| crystal | case | functional | remark | result |
|---|---|---|---|---|
| amorphous indium-zinc oxide (1:2 In:Zn) | O atom (bonded to 4 Zn; 3.81 Å from the defect) at an O vacancy with one H 2.9 Å away (charge -1; as H on metal; the missing O was bonded to 4 Zn; the metals nearest to the vacant site are Zn at 1.5 Å, Zn at 1.6 Å, Zn at 1.8 Å, Zn at 2.3 Å and Zn at 3.2 Å) | DFT (r2SCAN) | such values missed their lab check; a learned potential made the glass; it may ionize in a larger cell; metals trap two of the electrons, and in HSE06 such forms are almost never as stable as charge +1 | ¹⁷O quadrupolar coupling constant C_Q 2.36 MHz; EFG asymmetry parameter η 0.23 |
| amorphous In-Ga-Zn-O (In:Ga:Zn = 4:1:1) | O atom (bonded to 1 In and 2 Ga; 3.75 Å from the defect) at interstitial H (charge -1; as H on metal; nearest metals Ga at 1.6 Å, Zn at 1.8 Å, In at 2.5 Å, Zn at 2.7 Å and Ga at 3.1 Å) | DFT (r2SCAN) | such values missed their lab check; a learned potential made the glass; usually not the lowest form at this charge; includes a lasting rearrangement of the glass | ¹⁷O quadrupolar coupling constant C_Q 5.86 MHz; EFG asymmetry parameter η 0.61 |
| amorphous In-Ga-Zn-O (In:Ga:Zn = 3:2:1) | O atom (bonded to 2 In and 2 Ga; to 2 In and 1 Ga without the defect; 3.30 Å from the defect) at interstitial H (charge +1; as a hydroxyl; nearest metals Zn at 2.3 Å, Ga at 2.4 Å, In at 2.6 Å, Ga at 3.0 Å and In at 3.0 Å) | LAK on r2SCAN geometries | such values missed their lab check; a learned potential made the glass | ¹⁷O quadrupolar coupling constant C_Q -1.93 MHz |
| amorphous indium-zinc oxide (2:1 In:Zn) | O atom (neighbours In at 2.04 Å (which has 4 O), In at 2.11 Å (6 O), In at 2.20 Å (5 O); 2.5 Å from the defect) at interstitial H (charge -1; as H on metal; nearest metals In at 1.8 Å, In at 1.8 Å, In at 3.2 Å, In at 3.5 Å and In at 3.6 Å) | HSE06 on r2SCAN geometries | such values missed their lab check; a learned potential made the glass; usually not the lowest form at this charge; includes a lasting rearrangement of the glass | ¹⁷O quadrupolar coupling constant C_Q 5.91 MHz; EFG asymmetry parameter η 0.73 |
| amorphous In-Ga-Zn-O (In:Ga:Zn = 5:1:6) | O atom (bonded to 1 In and 3 Zn; 3.08 Å from the defect) at interstitial H (charge -1; as H on metal; nearest metals Zn at 1.6 Å, In at 2.0 Å, In at 3.3 Å, In at 3.3 Å and Zn at 3.4 Å) | DFT (r2SCAN) | such values missed their lab check; a learned potential made the glass; usually not the lowest form at this charge; the sign means little, as η is near 1 | ¹⁷O quadrupolar coupling constant C_Q -2.61 MHz; EFG asymmetry parameter η 0.99 |
| amorphous In-Ga-Zn oxide (In:Ga:Zn = 2:1:1) | O atom (bonded to 1 In, 1 Ga and 1 Zn; 3.13 Å from the defect) at an O vacancy with one H 3.4 Å away (charge -1; as H on metal; the missing O was bonded to 3 In and 1 Zn; the metals nearest to the vacant site are Ga at 1.6 Å, In at 1.7 Å, In at 2.4 Å, Zn at 3.0 Å and In at 3.6 Å) | DFT (r2SCAN) | such values missed their lab check; a learned potential made the glass; metals trap two of the electrons, and in HSE06 such forms are almost never as stable as charge +1 | ¹⁷O quadrupolar coupling constant C_Q 4.60 MHz; EFG asymmetry parameter η 0.51 |
| amorphous indium-gallium oxide (1:5 In:Ga) | O atom (bonded to 3 Ga at 1.87 to 1.92 Å), melt-quench model no. 7, without defects | r2SCAN with semicore states | such values missed their lab check; a learned potential made the glass | ¹⁷O quadrupolar coupling constant C_Q 5.64 MHz |
| amorphous In-Ga-Zn oxide (In:Ga:Zn = 1:4:1) | O atom (bonded to 1 In, 1 Ga and 1 Zn; 3.19 Å from the defect) at an O vacancy holding two H (charge +2; as one H on metal and a hydroxyl; the missing O was bonded to 1 In, 1 Ga and 2 Zn; nearest metals Zn at 1.9 Å, Zn at 2.0 Å, Ga at 2.2 Å, In at 2.4 Å and Ga at 3.5 Å) | DFT (r2SCAN) | such values missed their lab check; a learned potential made the glass; the structure isn't a minimum in HSE06 | ¹⁷O quadrupolar coupling constant C_Q 5.86 MHz; EFG asymmetry parameter η 0.42 |
| amorphous indium-gallium oxide (1:1 In:Ga) | O atom (bonded to 2 In and 2 Ga; 3.39 Å from the defect) at an O vacancy (charge +2; the missing O was bonded to 3 In and 1 Ga; nearest metals In at 2.4 Å, In at 2.5 Å, Ga at 2.7 Å, In at 2.7 Å and Ga at 3.2 Å) | HSE06 on r2SCAN geometries | such values missed their lab check; a learned potential made the glass; the structure isn't a minimum in HSE06; the sign means little, as η is near 1 | ¹⁷O quadrupolar coupling constant C_Q 3.32 MHz |
| amorphous gallium-zinc oxide (1:1 Ga:Zn) | O atom (bonded to 2 Ga and 1 Zn; 2.42 Å from the defect) at interstitial H (charge -1; as a hydroxyl; nearest metals Zn at 2.5 Å, Zn at 2.6 Å, Zn at 3.0 Å, Ga at 3.0 Å and Zn at 3.2 Å) | DFT (r2SCAN) | such values missed their lab check; a learned potential made the glass; metals trap two of the electrons | ¹⁷O quadrupolar coupling constant C_Q 4.61 MHz; EFG asymmetry parameter η 0.24 |
| amorphous gallium-zinc oxide (1:2 Ga:Zn) | O atom (bonded to 2 Ga and 1 Zn; 3.99 Å from the defect) at an O vacancy holding two H (charge +2; as one H on metal and a hydroxyl; the missing O was bonded to 2 Ga and 1 Zn; nearest metals Ga at 1.9 Å, Ga at 1.9 Å, Ga at 2.9 Å, Zn at 3.0 Å and Zn at 3.3 Å) | DFT (r2SCAN) | such values missed their lab check; a learned potential made the glass; the sign means little, as η is near 1 | ¹⁷O quadrupolar coupling constant C_Q 4.78 MHz; EFG asymmetry parameter η 0.97 |
| amorphous In-Ga-Zn-O (In:Ga:Zn = 1:2:1) | O atom (neighbours Ga at 1.85 Å (which has 4 O), Ga at 1.86 Å (4 O), Zn at 2.03 Å (4 O); 3.43 Å from the defect) at an O vacancy (charge 0; the missing O was bonded to 1 In, 1 Ga and 1 Zn; nearest metals In at 1.3 Å, Ga at 1.7 Å, Zn at 3.2 Å, In at 3.4 Å and Zn at 3.5 Å) | LAK on r2SCAN geometries | such values missed their lab check; a learned potential made the glass; includes a lasting rearrangement of the glass | ¹⁷O quadrupolar coupling constant C_Q 5.04 MHz; EFG asymmetry parameter η 0.51 |